Computed values

DFT-r2SCAN predicts that a Hf6N(0001) slab (space group R-3, No. 148) has a work function φ of 4.47 eV.
DFT-HSE06 gives Cd2BeTe3 (space group Cc) a calculated Eg of 2.26 eV.
r²SCAN+rVV10 gives ordered SrGa0.5Al0.5 (space group Amm2, No. 38) a crystallographic density Dx of 3.52 g cm⁻³, an energy relative to competing phases of 39 meV per atom, a cohesive energy per atom of 3.02 eV per atom and an electronic density of states at the Fermi level N(EF) of 0.79 per eV per atom.
DFT-r2SCAN predicts that Cr4C3N (space group P-6m2, No. 187) has a net spin moment of 0.00 Bohr magnetons per atom.
RPBE predicts that a Ca2Y4NiGaGe4(001) slab (space group P2_1/m, No. 11) (remark: on (001), with the saddle 0.67 eV below the gas) has a dissociative adsorption barrier of gas-phase N2 (RPBE) of 0.00 eV.
DFT-r2SCAN gives LaGdCl6 (space group R3, No. 146) a shear modulus G of 3 GPa and an elastic modulus (E) of 8 GPa.
r²SCAN+U gives La3CuO6 (space group P2/m, No. 10) a crystallographic density Dx of 6.43 g cm⁻³ and an energy relative to competing phases of 8 meV per atom.
DFT-r2SCAN gives MgPdCd2 (space group I4/mmm, No. 139) a formation energy per atom of -0.37 eV per atom.
DFT-r2SCAN gives CaCu7O12 (space group Im-3) a crystallographic density Dx of 5.99 g cm⁻³, an energy relative to competing phases of 59 meV per atom, a cohesive energy per atom of 4.03 eV per atom and an electronic density of states at the Fermi level N(EF) of 0.41 per eV per atom.
r²SCAN+rVV10 predicts that TmLuO2(O2) (space group P-1, No. 2) (remark: 4f levels left out) has a calculated Eg of 3.71 eV.
DFT-HSE06 predicts that La3ThW6O24 (space group P1, No. 1) has an atomic volume of 15.1 Å3/atom.
r²SCAN+U predicts that Mg3Cr2O8 (space group Cmce, No. 64) has a compression modulus of 120 GPa.
DFT-HSE06 gives TiTa2O7 (space group P-1, No. 2) a calculated lowest direct bandgap of 4.05 eV, a crystallographic density Dx of 6.53 g cm⁻³ and an energy relative to competing phases of 0 meV per atom.
r²SCAN+U predicts that Ni15VSi8O32 (space group R-3m) has an atomic volume of 9.4 Å3/atom.
r²SCAN+rVV10 predicts that a LiReO2F4(001) slab (space group P-42_1m, No. 113) has an IP of 9.44 eV.
DFT-HSE06 gives Sr3SnSe4 (space group Cmmm, No. 65) a calculated lowest direct bandgap of 2.45 eV and a calculated band gap with SOC of 2.40 eV.